First-principles data

Crystal  Space group  System  Theory  Result
Ga2InPd9  P4/mmm, tetragonal  -  r2SCAN  avg. Im ε_inter for λ from 800 to 2500 nm 27
BiCmO2Cl2  P4mm, tetragonal  -  r2SCAN  energy offset ΔE to the next same-spin valence band 0.00 eV
Cs3Na2UCl9  P-3m1  -  r2SCAN+U  E_VBM − E_VBM(opposite spin) 0.08 eV; spin splitting between the conduction band edges 0.91 eV
Na2Ga2Te3  C2/m  -  r2SCAN+rVV10  number of 4s electrons per gallium atom in filled states 1.1; barycentre of the filled part of the Ga 4s band referenced to the valence band edge E_v -6.56 eV; number of 4p electrons per gallium atom in filled states 1.9; number of 5s electrons per tellurium atom in filled states 1.7; barycentre of the filled part of the Te 5s band referenced to the valence band edge E_v -10.85 eV; number of 5p electrons per tellurium atom in filled states 4.6
Ag2Si2Sr  P4/nmm, tetragonal  -  r2SCAN  ratio of absorption cross-section to particle volume for a small sphere suspended in water at wavelengths of 400 to 700 nm 30 μm²/μm³; ratio of absorption cross-section to particle volume for a small sphere suspended in water at wavelengths of 700 to 1350 nm 5.2 μm²/μm³
Rb2HgB9Se9  P-1  -  r2SCAN  ΔE_f -0.5 eV atom⁻¹
K2LiTaO4  I-4  -  r2SCAN  hole effective mass in the ab plane 9.3 m_0
LaMn4O12Sr3  Im-3m, cubic  -  r2SCAN+U  magnetic moment 0.0 Bohr magnetons per atom
BaCa2O3  P-3m1, trigonal  -  r2SCAN shifted to the HSE06 gap  real part of the refractive index at 589 nm with the electric field perpendicular to c 1.92; index of refraction for c-polarized light (589 nm) 1.93
Hf4Ir3Pd  Pm, monoclinic  -  r2SCAN  PDOS(E_F) of hafnium 5d orbitals per eV per atom of Hf 0.89; PDOS(E_F) of iridium 5d orbitals per eV per atom of Ir 0.27; PDOS(E_F) of palladium 4d orbitals per eV per atom of Pd 0.18
BeF6InRb  P21/m, monoclinic  -  r2SCAN  NN Be–F separation 1.53 Å; NN In–F separation 2.14 Å; NN Rb–F separation 2.79 Å
MoNi12Sn3  P4/mmm, tetragonal  Sn-119 Mossbauer data  r2SCAN  mean IS (vs. CaSnO3 or SnO2) 1.36 mm/s